Calculated properties

| Crystal | Symmetry | Case | Theory | Remark | Result |
|---|---|---|---|---|---|
| HgTl<sub>2</sub>SnI<sub>4</sub> | C2/m, No. 12 | - | DFT-r2SCAN | - | formation energy -0.68 eV/atom |
| SrAu<sub>4</sub>Sb | F-43m, No. 216 | neutral antisite gold on the antimony sublattice, 24-site supercell, all Δμ = 0 relative to the elemental phases | DFT-HSE06 | doubtful: it includes the strain energy of another functional's geometry | formation energy -0.26 eV |
| MoReS<sub>4</sub> | Pc, No. 7 | two-dimensional (2D) nanosheet, 2-layer | r2SCAN+D3(BJ) | - | mean distance to the nearest neighbour 2.377 Å; height between the outermost atoms 9.390 Å; mean spacing of the layers 6.165 Å |
| Hf<sub>8</sub>Al | I4/mmm, No. 139 | - | DFT-PBEsol | - | lowest optical phonon at the zone centre (negative if imaginary) 77.00 cm⁻¹ |
| Sc8Bi3AsTe4 | R-3m | - | DFT-r2SCAN | - | lattice constant a 8.332 Å; lattice constant c 20.40 Å |
| (11-20)-oriented V<sub>2</sub>SiN<sub>2</sub>S<sub>2</sub> surface | P-6m2, No. 187 | 7.5 Å slab | PET-MAD-S 1.6 (machine-learned potential) | - | surface energy 1.49 J/m2 |
| Ga<sub>4</sub>N<sub>2</sub>PSb | Pmm2, No. 25 | - | DFT-r2SCAN | - | density of states within about 0.4 eV of the Fermi level 0.156 states/eV per atom |
| BaMg2AuZn | I4mm | neutral Ba vacancy, 25-atom cell, from the pure elements | DFT-r2SCAN | - | formation energy 2.81 eV |
| Mg<sub>5</sub>Y<sub>6</sub>Bi | Immm, No. 71 | neutral magnesium vacancy (site 2 of 3), 24-atom supercell | optB88-vdW | - | density of states within about 0.4 eV of the Fermi level 0.974 states/eV per atom |
| BaGe<sub>3</sub>TeSe<sub>3</sub> | Cm, No. 8 | - | DFT-PBEsol | doubtful: the cell and its end members may not have kept one structure | energy of mixing from BaGe3Se4 and BaGe3Te4 in the Pm structure 35.27 meV/atom |
| (110)-oriented Sn<sub>4</sub>BiTe<sub>5</sub> surface | I4/m, No. 87 | 14.1 Å slab | DFT-r2SCAN | - | theoretical band gap 0.00 eV |
| Pt9CuSn2 | P4/mmm | - | DFT-HSE06 | - | density of states within about 0.4 eV of the Fermi level 0.552 states/eV per atom |
| Ni<sub>5</sub>As<sub>2</sub> | C2/c, No. 15 | - | DFT-r2SCAN | - | lattice constant a 7.679 Å; lattice constant b 11.22 Å; lattice constant c 4.978 Å |
| ZrGe | Pnma | Ta substituting for Zr, 1 in 16 | N12 | doubtful: it includes the strain energy of another functional's geometry | substitution energy 1.50 eV |
| K<sub>4</sub>AgCl<sub>5</sub> | I4, No. 79 | - | N12-SX | - | theoretical smallest direct gap 4.540 eV |
| Ga5Al3Sb8 | Cm | neutral Sb-on-Ga antisite (site 3 of 5), 48-atom cell, from the pure elements | DFT-PBEsol | - | formation energy 1.72 eV |
| Au<sub>12</sub>CuIn<sub>3</sub> | P4/mmm, No. 123 | neutral antisite indium on the gold sublattice (site 1 of 5), 32-site supercell, all Δμ = 0 relative to the elemental phases | DFT-HSE06 | doubtful: it includes the strain energy of another functional's geometry | formation energy -0.34 eV |
| YScAs2O8 | I-4m2 | neutral As-on-Sc antisite, 48-atom cell, from the pure elements | r2SCAN+D3(BJ) | - | formation energy 8.75 eV |
| Ta<sub>5</sub>Mo | P4/mmm, No. 123 | neutral carbon in an interstitial position, supercell size: 24 atoms, chemical potential limit: Mo-rich | DFT-PBEsol | - | formation energy -0.79 eV |
| La<sub>5</sub>Pd<sub>2</sub>Al | Fmmm, No. 69 | substitutional tin impurity at the aluminum site, 1-in-4 replacement | DFT-r2SCAN | - | substitution energy -1.36 eV |
| FrMnO<sub>6</sub>At | P312, No. 149 | neutral manganese self-interstitial, 27-atom supercell | PBE0 | not the ground state | theoretical widest gap near the Fermi level 1.219 eV; theoretical gap between filled and empty levels 1.219 eV; net spin moment of the cell 12 μB; largest spin moment on one atom 4.808 μB |
| (10-10)-oriented ordered Ba<sub>0.5</sub>Ca<sub>0.5</sub>F surface | R-3m, No. 166 | 3.8 Å slab | r2SCAN+SOC | doubtful | work function 2.52 eV |
| AlB2-type molybdenum diboride | - | substitutional niobium impurity at the molybdenum site, 12.5% Nb substitution | DFT (LDA) | - | density of states within about 0.4 eV of the Fermi level 0.481 states/eV per atom |
| AlB2-type yttrium disilicide | - | substitutional beryllium impurity at the silicon site, 1-in-16 replacement | PET-OMat-S (machine-learned potential) | - | substitution energy -0.75 eV |
| (11-20)-oriented V<sub>2</sub>Ru surface | P-3m1, No. 164 | 8.4 Å slab | DFT-r2SCAN | - | surface energy 3.02 J/m2 |
| CsCoC<sub>4</sub>O<sub>4</sub> | I-4, No. 82 | substitutional chlorine impurity at the oxygen site, 1-in-16 replacement | DFT-HSE06 | - | theoretical widest gap near the Fermi level 2.350 eV; theoretical gap between filled and empty levels 2.350 eV; net spin moment of the cell 1 μB; largest spin moment on one atom 0.414 μB |
| CaInCl3 | Cmcm | Hg substituting for In, 1 in 6 | r2SCAN+rVV10 | - | lattice constant a 4.033 Å; lattice constant b 13.15 Å; lattice constant c 10.28 Å; mean distance from the doped site to its 8 nearest neighbours 3.227 Å; change in volume per atom -1.238 % |
| diniobium carbide | P-3m1, No. 164 | substitutional germanium impurity at the carbon site, 1-in-9 replacement | DFT-HSE06 | - | density of states within about 0.4 eV of the Fermi level 0.351 states/eV per atom |
| Sc2ZrGa2 | P4/mbm | Si substituting for Ga, 1 in 12 | DFT-r2SCAN | - | substitution energy -0.40 eV |
| (010)-oriented Hf<sub>4</sub>NbC<sub>2</sub>N<sub>3</sub> surface | Cm, No. 8 | 6.8 Å slab | DFT-r2SCAN | - | surface energy 1.68 J/m2 |
| iodine | C2, No. 5 | neutral vacancy (site 1 of 4), 24-atom supercell | optPBE-vdW | - | net spin moment of the cell 0.998 μB; largest spin moment on one atom 0.117 μB |
| Sc<sub>2</sub>In<sub>2</sub>Al<sub>3</sub>N<sub>7</sub> | R-3m, No. 166 | substitutional phosphorus impurity at the nitrogen site (next to 3 Al and 3 Sc), 14.3% P substitution | DFT-r2SCAN | - | lattice constant a 3.142 Å; lattice constant c 55.68 Å; mean distance from the doped site to its 6 nearest neighbours 2.510 Å; change in volume per atom 8.582 % |